bare Ru(0001) slab, O atom (bonded to H and C, and to Ru of the surface; donating an H bond to O) of intact adsorbed acetylacetone (enol), coverage = 0.99/nm2
functional: RPBE ΔSCF on r2SCAN+rVV10 geometries
remark: not checked against measurements
core-level O 1s binding-energy shift (relative to O bonded to H and C in gaseous Hacac, after adding the adsorbate-free surface's work function): -1.09 eV

Si(111) surface with every top-layer atom capped by a single H, recoil ejection of Si from the surface, kick along the outward normal to the Si atom, which has 4 Si-Si bonds to the surface and lies 2.26 Å below the highest atom, 1.15 nm² cell at 0 K, one trajectory after a recoil of 13.28 eV
functional: r2SCAN molecular dynamics
change in potential energy ΔU at t = 49.03 fs: 8.40 eV
change in potential energy ΔU at t = 60.52 fs: 9.80 eV
change in potential energy ΔU at t = 75.92 fs: 10.86 eV
change in potential energy ΔU at t = 93.03 fs: 11.45 eV
change in potential energy ΔU at t = 115.03 fs: 11.57 eV

tetragonal perovskite lead titanate, C interstitial defect
functional: HSE06 hybrid DFT
remark: a lower state may be missing; the host's gap is unsure; this method missed its lab check
ε(4+/0) − E$_{v}$: 2.23 eV
E$_{c}$ − ε(4+/0): 0.91 eV
ε(0/-) − E$_{v}$: 2.26 eV
E$_{c}$ − ε(0/-): 0.88 eV
ε(-/2-) − E$_{v}$: 2.51 eV
E$_{c}$ − ε(-/2-): 0.63 eV

single N-for-O substitution in an amorphous oxide with cation composition In:Ga:Zn = 1:4:1, in place of an O atom that had three Ga nearest neighbors at 1.85, 1.91 and 2.01 Å
functional: HSE06 (relaxed in HSE06)
remark: a learned potential made the glass; not checked against measurements, and a related check on crystals missed; the RPA puts such levels lower in energy; one site in one model
E$_{c}$ − ε(+/-): 0.66 eV

TiCl$_{4}$/F-covered GaN(0001), 3 F per 4 top Ga, intact molecule, surface coverage 0.95 nm^-2
functional: HSE06-D3//r2SCAN+rVV10
remark: not checked against measurements; partly dissociated, with a bond stretched by over 18%; the slab has an unscreened polarization field; a bond of the surface opens
E$_{slab}$+ads − E$_{slab}$ − E$_{ads}$,free: -2.69 eV

shorted MIM capacitor with a wurtzite AlN(0001) dielectric and Pt(110) electrodes, 8 cation planes thick, fcc Pt strained to fit the film, abrupt single-domain model, at the interface that the polarization points away from
functional: r2SCAN+rVV10
remark: not checked against measurements; an electrode reconstructed
surface density of contacts between the film's N and the electrode's Pt: 12.0 per nm²
closest N(film)···Pt(electrode) contact: 2.05 angstrom
average N(film)–Pt(electrode) contact distance: 2.14 angstrom
surface density of contacts between the film's Al and the electrode's Pt: 12.0 per nm²
closest Al(film)···Pt(electrode) contact: 2.58 angstrom
average Al(film)–Pt(electrode) contact distance: 2.87 angstrom

anatase-phase TiO$_{2}$ in which 1 In and 1 V replace Ti atoms in a cell of 8 formula units, lowest arrangement found, stress-free, space group Cmm2, the ideal anatase cell's axes a ≤ b
functional: r2SCAN+rVV10
remark: not checked against measurements
a: 3.699 angstrom
b-axis lattice constant: 3.806 angstrom
c: 10.060 angstrom
formula unit volume V$_{fu}$: 35.41 Å^3

slab model of the tetragonal HfO$_{2}$ (101) surface (P42/nmc, free-standing, 6 cation layers), both faces clean, 1 O vacancy and 1 substitutional Ba (Hf site, mid-film) per 45 Å² cell, (hkl) in the 3.6 × 3.6 × 5.2 Å setting
functional: LDA on r2SCAN+rVV10 geometries
remark: not checked against measurements; includes the doped film's leaving its phase
solution energy (taking up rock-salt BaO and giving off monoclinic HfO2): 0.161 eV per Ba
absolute difference in vacuum-level step between the doped and undoped films: 0.11 eV

amorphous InGaZnO$_{4}$ with a low mass density of 5.24 g cm⁻³, O atom (bonded to 2 In and 2 Zn; 1.77 Å from the defect) at interstitial H (charge +1; as a hydroxyl; nearest metals Zn at 2.4 Å, Zn at 2.4 Å, In at 2.7 Å, In at 2.7 Å and In at 2.7 Å)
functional: r2SCAN meta-GGA
remark: not checked against measurements; a learned potential made the glass; without the cell's charged background, about 0.2 eV higher per unit of positive charge; with the core hole its sign may differ
initial-state contribution to the O 1s binding energy shift from the average over O atoms in the defect-free film: 0.14 eV
O 1s BE shift (initial state only, same atom, defective minus pristine): 0.19 eV

gas-phase ion-pair formation e⁻ + InH(OEt) → InH⁻ + OEt⁺ (rearranged) + e⁻
functional: B2GP-PLYP-D3(BJ)//ωB97X-D3(BJ)
remark: not checked against measurements
thermochemical threshold at 0 K: 7.89 eV

SiHCH$_{2}$CHCH$_{2}$* → CH$_{2}$CHCH$_{2}$* + SiH* on Si-terminated RhSi(011) (MnP-type, b < a < c)
functional: optB88-vdW//rev-vdW-DF2
remark: not checked against measurements
reaction energy relative to isolated adsorbed species, without coadsorbate interactions: 0.31 eV

reaction hfac* + O* → CF3C(O)CC(CF3)O* + OH* on Rh(211), hfac: hexafluoroacetylacetonate
functional: harmonic transition-state theory on RPBE//rev-vdW-DF2
remark: the barrier may be too low, as DFT didn't follow the whole path
log₁₀(k$_{1}$/s⁻¹), forward step, per site with θ = 1 for each adsorbed reactant, T = 200 °C: 5.1
log₁₀(k$_{1}$/s⁻¹), forward step, per site with θ = 1 for each adsorbed reactant, T = 300 °C: 6.6
log₁₀(k$_{1}$/s⁻¹), forward step, per site with θ = 1 for each adsorbed reactant, T = 400 °C: 7.7
log10 of the reverse rate constant in s⁻¹ at 300 °C, per site at unit coverages: 10.0

gaseous In(NEtMe)2, name: bis(ethylmethylamido)indium
functional: ωB97M-V//ωB97X-D3(BJ)
remark: spin-contaminated; the ion is at best metastable
cation energy change on optimisation from the neutral molecule's geometry: -0.95 eV

aluminum interstitial in amorphous Al$_{2}$SiO$_{5}$, charge state 0, ground-state site in each structural model, averaged over models
functional: HSE06 on r2SCAN geometries
remark: not checked against measurements; a learned potential made the glass
solution energy relative to a free Al atom: -1.90 eV

yttrium-doped zinc blende GaN, 41.7 at.% on the cation sublattice, relaxed lattice parameters and positions (zero stress), one Ga$_{28}$Y$_{20}$N$_{48}$ SQS, no configurational averaging
functional: r2SCAN+rVV10
cell volume per cation: 27.62 Å^3

adsorbed AlBrCl$_{2}$ on Al-terminated Al$_{3}$Ta(110)
functional: rev-vdW-DF2
remark: this method missed its lab check
chemisorption or physisorption energy (negative if bound): -2.37 eV
formation energy referenced to solid Al and gas-phase HBr, HCl and H$_{2}$: -5.36 eV